Simulation summary

r2SCAN meta-GGA gives Sc3CSb [Pm-3m] a reflectance (λ = 450 nm) of 30 %, a reflectance (λ = 550 nm) of 35 %, a reflectance (λ = 633 nm) of 36 % and a reflectance (λ = 650 nm) of 38 %.
r2SCAN meta-GGA predicts that CrNi₆Sb [P4/mmm] has a shear modulus μ of 87.0 GPa, an E of 227 GPa, a Poisson's coefficient ν of 0.30, a ρ of 9.27 g/cm³, a K of 194 GPa and a universal anisotropy of 0.48.
r2SCAN meta-GGA predicts that the Mössbauer signal from 99Ru nuclei in ScNiRu₂Ga₄ [R-3m] has an isomeric shift of ruthenium referred to Ru metal of -0.43 mm/s, a quadrupole coupling eQV_zz at the Ru site of 0.06 mm/s, a Vzz(Ru) of 0.78 ×10²¹ V/m² and an asymmetry parameter of the electric field gradient at Ru of 0.00.
r2SCAN meta-GGA gives CsGa₂P₅O₁₆ [Pc] an average Bader charge of Cs of 0.93 e, an average Bader charge of Ga of 2.15 e, an average Bader charge of P of 3.89 e and an average Bader charge of O of -1.54 e.
r2SCAN meta-GGA predicts that TiFeRuSi [F-43m] has a shear modulus μ of 149 GPa, an E of 373 GPa, a Poisson's coefficient ν of 0.26, a ρ of 7.84 g/cm³, a K of 254 GPa and a universal anisotropy of 0.03.
r2SCAN+rVV10 predicts that AuGe₂Se₂ [C2/m] has a real part ε1 of the complex permittivity for 633 nm light of 12 and a dielectric loss factor ε″ at 633 nm wavelength of 16.
r2SCAN meta-GGA gives RbMoO₂(AsO₄) [Fddd] a r2SCAN gap without SOC of 3.00 eV.
r2SCAN meta-GGA gives Y₂TaC₂ [C2/c] an absorption cross section per unit volume of a small sphere in water from 400 to 700 nm of 17 μm²/μm³ and an absorption cross section per unit volume of a small sphere in water from 700 to 1350 nm of 8.7 μm²/μm³.
r2SCAN meta-GGA predicts that Sc₃PtGaAl₂Ge₂ [Amm2] has a colour parameter L* of 77, a color coordinate a* of -3, a CIE b* of 1 and a chroma C* of 3.
r2SCAN meta-GGA predicts that ScNbC [Pmmn] has an absorption cross section per unit volume of a small sphere in water from 400 to 700 nm of 19 μm²/μm³ and an absorption cross section per unit volume of a small sphere in water from 700 to 1350 nm of 5.8 μm²/μm³.
r2SCAN+rVV10 gives SeBr₂Cl₃F₆ [C2/m] a real part ε1 of the complex permittivity for 633 nm light of -2.2 and a dielectric loss factor ε″ at 633 nm wavelength of 2.9.
r2SCAN meta-GGA gives LiCaUN₃ [P2₁/m] an electron effective mass of 16.00 m_0.
r2SCAN meta-GGA gives Mn₂ZnGa [I4/mmm] a n(Ga 4p) per atom summed over filled states of 3.1 and a centre of gravity of the occupied Ga 4p states with respect to the Fermi energy of -3.59 eV.
r2SCAN+rVV10 shifted to the HSE06 gap gives Rb₃SnS₃ [C2/m] a refractive index nb at 589 nm of 2.08, a refractive index at 589 nm for light polarized at 20° to a of 2.08 and a refractive index n for 589 nm light polarised at 46° to the c axis of 2.10.
r2SCAN meta-GGA predicts that Ca₂Pt₃Ga [R-3m] has a C11 of 228 GPa, a C12 of 76.3 GPa, a C13 of 77.6 GPa, a C33 of 220 GPa, a C44 of 31.8 GPa and a C14 of 5.0 GPa.
r2SCAN+rVV10 gives C₄H₇ClN₂Na₂O₄S [Imma] a N quadrupolar coupling constant CQ (absolute value) of 3.04 MHz, a maximum nitrogen nuclear quadrupole resonance (NQR) frequency of 2.59 MHz, a Vzz(S) of 20.4 ×10²¹ V/m², an asymmetry parameter of the electric field gradient at S of 0.60, a S quadrupolar coupling constant CQ (absolute value) of 34.2 MHz and a maximum sulfur nuclear quadrupole resonance (NQR) frequency of 18.1 MHz.